rock-salt CdS (Fm-3m, No. 225), neutral interstitial Li atom (Li_i), Cd-rich limit, 32-atom supercell by BLYP (remark: doubtful: it includes the strain energy of another functional's geometry) → ΔE_f -0.24 eV
Zn2Al5 (C2/m) by rSCAN → DOS within ~0.2 eV of E_F 0.353 states/eV per atom
rhombohedral CrCl3, freestanding sheet, N = 2 layers by LDA → net magnetization 0.75 μB/atom
Pt3Se2Te4 (Cm, No. 8) by SevenNet-l3i5 (machine-learned potential) → mean atomic volume 26.1 A^3/atom
Au4In7Bi intermetallic (Amm2, No. 38) by r2SCAN+rVV10 → DOS within ~0.4 eV of E_F 0.329 states/eV per atom
brookite (TiO2), (0 1 0) face, 4.6 Å slab by PBE → ionization potential 8.07 eV [experiment: TiO2 (anatase, I41/amd): ionisation energy 7.3 eV (valence band maximum relative to vacuum)]
Na2CrO4 (sodium chromium oxide) (Cmcm, No. 63) by PBE → harmonic mean of the directional hole effective masses 3.418 m_0
Zn4SSe3 (R3m, No. 160), (11-20) face, 5.9 Å slab by PBEsol → ionization potential 5.74 eV
MnZnF2Cl2 (Cmmm), (100) surface, 10.2 Å film by PBEsol → surface energy per unit area 0.23 J/m²
AuAg2 intermetallic (P-3m1, No. 164), (10-11) face, 4.8 Å slab by PBEsol → surface energy per unit area 1.20 J/m²
2H-TaS2 (P63/mmc), sheet, 2 layers by LDA → DOS within ~0.2 eV of E_F 0.755 states/eV per atom
WAs2 (tungsten arsenide) (C2/m, No. 12), (1 0 0) face, 16.0 Å slab by r2SCAN → work function Φ 4.73 eV
Cd2AsCl (P3m1, No. 156), (11-20) face, 8.9 Å slab by PBE → ionization potential 5.14 eV
KNaTaNbO6 (Pmmm, No. 47) by PBEsol → calculated widest band gap in the vicinity of the Fermi level 1.823 eV, calculated energy gap between occupied and unoccupied states 1.823 eV
diamond-cubic Ge (Fd-3m, No. 227) by PBEsol → B_0 67 GPa [experiment: bulk modulus 74.9 GPa (diamond structure, 295 K)]
MgZnO2 (magnesium zinc oxide) (P3m1, No. 156), neutral vacancy on the O sublattice (V_O) (next to 3 Mg and 1 Zn), 36-atom supercell by AM05+U → calculated widest band gap in the vicinity of the Fermi level 1.750 eV, calculated energy gap between occupied and unoccupied states 1.750 eV [experiment: Mg0.5Zn0.5O (alloy): band gap 4.5 eV (film, metastable solid solution)]
SnSi5Ge10 (Imm2, No. 44) by PET-OMat-S (machine-learned potential) → mean atomic volume 23.4 A^3/atom
mitrofanovite Pt3Te4, (10-11) face, 6.9 Å slab by PBE → work function Φ 4.74 eV
Co3Cu2 intermetallic (C2/m, No. 12) by SevenNet-l3i5 (machine-learned potential) → formation energy per atom 0.10 eV/atom
PdGa5 intermetallic (I4/mcm, No. 140), In substituting for Pd (In_Pd), 1 of 4 replaced by PBEsol (remark: doubtful) → DOS within ~0.4 eV of E_F 0.295 states/eV per atom
MoSSe (P-6m2), Sb substituting for Se (site 2 of 2), 1 in 12 by PBE+D3(BJ) → energy of substitution 1.88 eV
Li16Nb2N8O (R-3, No. 148), neutral vacancy on the N sublattice (V_N) (site 1 of 2), 27-atom supercell by PBE → total spin moment m_s of the cell 0.999 Bohr magnetons, largest on-site spin moment 0.296 Bohr magnetons
NbSnS2Se2 (Cm, No. 8), freestanding sheet, 1L nanosheet by PBE+D3(BJ) → formation energy per atom -0.54 eV/atom
diamond cubic Si (Fd-3m, No. 227) by PET-OMat-S (machine-learned potential) → polycrystalline shear modulus in the Voigt-Reuss-Hill approximation 59.77 GPa, isotropic Young's modulus in the Voigt–Reuss–Hill (VRH) scheme 145.8 GPa, elastic constant C11 147.2 GPa, elastic constant C12 56.18 GPa, elastic constant C44 71.71 GPa, polycrystalline Poisson's ratio ν (Hill average) 0.219 [experiment: shear modulus 64.1 GPa, Young's modulus 170 GPa, C11 165.7 GPa (single crystal, 298 K, adiabatic), C12 63.93 GPa (298 K), C44 79.2 GPa (293 K), Poisson's ratio 0.22 (diamond, single crystal)]